PBEsol on r2SCAN+rVV10 geometries run on a free-standing (110) film of 13 cation layers cut from anatase (I41/amd) TiO2, bare (remark: not checked against measurements; these methods wrongly put other TiO2 phases below rutile) finished: energy relative to the bulk rutile (P42/mnm) phase = 230.3 meV per cation, energy of the crystal that it was cut from relative to the bulk rutile (P42/mnm) phase = -63.4 meV per cation